Computed values

bare (010) surface of NiSi (space group Pnma, b < a and b < c), surface Ni atom (bonded to 4 Si, and to Zr of the adsorbate; 0.1 Å below the adsorbate-free surface's top heavy atom) beside intact adsorbed Zr(NMe2)4, surface concentration Γ = 0.44 nm⁻² / RPBE ΔSCF on r2SCAN+rVV10 geometries (remark: its lab check passed, but had no case like this; the thin slab distorts; the surface is metastable, as it has a lower form; partly dissociated, with a bond stretched by over 18%) / ΔBE(Ni 2p3/2) vs. the substrate peak: -0.60 eV